Compound; Space group; Case; Theory; Remark; Surface energy [J/m2]
Hf₂TiMoN₂ (010); Amm2; 14.9 Å thick film; HISS; doubtful: it includes the strain energy of another functional's geometry; 2.66
Al4CO4; Cmc21; (010) surface, 8.6 Å film; DFT-PBEsol; -; 2.52
Zn₃S₂Te (112̄0); P3m1; 7.9 Å thick film; optB88-vdW; doubtful: it includes the strain energy of another functional's geometry; 0.44
Hf₃SiN (110); Cmcm; 9.6 Å thick film; r2SCAN+SOC; doubtful: it includes the strain energy of another functional's geometry; 2.42
MgRh₃In₂ (112̄0); P3̄m1; 8.9 Å thick film; DFT (r2SCAN); -; 1.63
Zr2AlC; R-3m; (11-20) surface, 4.9 Å film; hybrid DFT (HSE06); doubtful: it includes the strain energy of another functional's geometry; 2.32
CaCu₂P₂ (100); P4/nmm; 6.0 Å thick film; BEEF-vdW; doubtful: it includes the strain energy of another functional's geometry; 0.81
Sc₃MnNi₂ (110); P4/mmm; 6.6 Å thick film; hybrid DFT (HSE06); doubtful: it includes the strain energy of another functional's geometry; 1.37
Ag₂Cu₇ (110); I4/mmm; 7.7 Å thick film; MEAM (force field); -; 1.15
Lu₂Au₂In (100); P4/mbm; 3.9 Å thick film; rMS-RPBEl; doubtful: it includes the strain energy of another functional's geometry; 1.21
AgCu₅ (110); P4/mmm; 7.5 Å thick film; DFT (r2SCAN); -; 1.48
ordered Mg₀.₇₅Zn₀.₂₅O (100); P4/nmm; 6.0 Å thick film; rVV10; doubtful: it includes the strain energy of another functional's geometry; 2.16
SrGeSe₃ (001); C2/m; 18.8 Å thick film; r2SCAN+D3(BJ); doubtful: it includes the strain energy of another functional's geometry; 0.31
LaIr₄B₄ (001); P4₂/n; 5.9 Å thick film; rev-vdW-DF2; doubtful: it includes the strain energy of another functional's geometry; 2.35
PdNiSn₂ (101̄0); P3̄m1; 6.9 Å thick film; AM05; doubtful: it includes the strain energy of another functional's geometry; 1.19
KTlSe₂ (100); I4/mcm; 12.0 Å thick film; r2SCAN+D3(BJ)-ATM; -; 0.33
Mg3WN3; Cmcm; (001) surface, 8.9 Å film; r2SCAN+D3(BJ)-ATM+SOC; -; 1.30
Mg₅Pt₃ (100); I4/mcm; 10.2 Å thick film; hybrid DFT (HSE06); doubtful: it includes the strain energy of another functional's geometry; 1.29
Ta₂SnO₆ (010); C2/m; 3.8 Å thick film; HISS; doubtful: it includes the strain energy of another functional's geometry; 0.58
TaPt2Ni; Pmmn; (100) surface, 11.0 Å film; HSEsol+SOC; doubtful: it includes the strain energy of another functional's geometry; 2.45
VTa₂NbC₄ (112̄0); R3̄m; 7.7 Å thick film; hybrid DFT (HSE06); doubtful: it includes the strain energy of another functional's geometry; 3.44
Sc2Ni2Si; Immm; (100) surface, 3.9 Å film; SOGGA; doubtful: it includes the strain energy of another functional's geometry; 2.03
Y₂Pt₂In₃ (001); C2/m; 20.3 Å thick film; PET-MAD-S 1.6 (machine-learned potential); -; 1.16
InAl3P2Sb2; P3m1; (11-20) surface, 10.4 Å film; r2SCAN+D3(BJ)+SOC; doubtful: it includes the strain energy of another functional's geometry; 0.69